Simulation summary

Formula; Space group; System; Method; Remark; Result
trigonal RaAs2O6(10-11) slab; P-31m; 7.0 Å film; HSE06; -; ionisation energy 7.01 eV
Zr3TiTe8; -; Cl at the Te position (next to 1 Ti and 2 Zr) in a sheet, 1 in 24; r2SCAN; -; "unit cell dimension a 7.917 Å; geometric thickness (center to center of the outermost atoms) 3.635 Å; mean dopant–neighbour distance over the 3 closest atoms 2.726 Å; change in the in-plane area per atom -0.699 %"
orthorhombic SrCaMgAsSb(1 0 0) slab; Cmc2_1; 9.0 Å film; HISS; -; computed band gap Eg 1.32 eV
monoclinic LuSc3Ge4; Cm; -; PBEsol; -; ΔEf -0.89 eV atom⁻¹
cubic Co2ZnSi(1 1 0) slab; Fm-3m; 7.9 Å film; PBEsol; -; electronic density of states near the Fermi level (within about 0.2 eV) 0.776 states/eV per atom
orthorhombic Zr3Fe(1 0 0) slab; Cmcm; 6.5 Å film; r2SCAN; -; "mean nearest-neighbour distance 2.466 Å; z_max − z_min of the slab's atomic positions 4.883 Å; minimum distance between any two atoms 2.431 Å"
orthorhombic TiNbZnSn; Pmmm; Pb at the Sn position, 1 in 8; r2SCAN; -; substitutional energy 0.83 eV
tetragonal Ag3Al5; P4mm; Pb at the Al position (site 5 of 5), 1 in 20; r²SCAN+rVV10; -; substitutional energy 1.47 eV
Ga3Al2P4Sb; Imm2; (010) surface, 4.0 Å film; HISS; -; computed band gap Eg 1.90 eV
trigonal Hf3CrAl2C2; P3m1; neutral interstitial O, 32-atom cell; HISS; -; "cell spin magnetic moment 9.248 μ_B; max. atomic spin moment ms 2.655 μ_B"
monoclinic NiS6F2; C2/m; -; HSE06; not the ground state; net spin moment 0.22 Bohr magnetons per atom
orthorhombic Sc6Ru3Ir2; Immm; -; PBEsol+DMFT; -; "largest lasting magnetic moment of any d shell in the paramagnetic regime 0.072 μ_B; largest instantaneous d-shell magnetic moment 1.417 μ_B; quasiparticle mass enhancement 1.033"
hexagonal NbCo2(10-10) slab; P6_3/mmc; 8.2 Å film; r2SCAN; doubtful; surface energy per unit area 2.59 J m⁻²
hexagonal VMo2CrN4(11-20) slab; P-6m2; 6.9 Å film; r2SCAN; -; surface energy per unit area 2.82 J m⁻²
monoclinic Co3Cu5; P2/m; -; HSE06; doubtful: it includes the strain energy of another functional's geometry; ΔEf 0.08 eV atom⁻¹
trigonal CaH2O2; P-3m1; neutral O vacancy, 45-atom cell, from the pure elements; MS0; doubtful: it includes the strain energy of another functional's geometry; ΔEf 4.07 eV
PdSnTe4; P2/m; neutral Te vacancy (6-fold site), 24-atom cell; r2SCAN; -; "average outward relaxation of the first-neighbor shell around the defect 0.086 Å; maximum atomic displacement in the host lattice 0.351 Å"
AgP2VS6; -; neutral S vacancy (site 1 of 3) in a sheet, 20-atom cell; HSE06; not the ground state; "cell spin magnetic moment 4 μ_B; max. atomic spin moment ms 1.821 μ_B"
Cd7ZnTe8; P3m1; Cl substituting for Te (site 3 of 8), 1 in 24; HSE06; doubtful: it includes the strain energy of another functional's geometry; substitutional energy 0.78 eV
tetragonal Hg2Zn3S4Se(1 0 0) slab; I-4m2; 3.9 Å film; HISS+SOC; -; E_vac − E_CBM 3.47 eV
trigonal Mn2Rh3Sb(11-20) slab; P-3m1; 8.7 Å film; HSEsol; -; "electronic density of states near the Fermi level (within about 0.2 eV) 0.314 states/eV per atom; spin polarization near the Fermi level -5.60 %; max. atomic spin moment ms 4.423 μ_B"
hexagonal Ta3W4N7; P-6m2; -; PET-MAD-S 1.6 (machine-learned potential); -; K0 296 GPa
rhombohedral YI3; R-3; nanosheet, 2 layers; r²SCAN+D3(BJ); -; cleavage energy Ecl 0.17 J m⁻²
trigonal Ta2W3Mo4(11-20) slab; P-3m1; 4.5 Å film; SG4; -; electronic density of states near the Fermi level (within about 0.2 eV) 0.925 states/eV per atom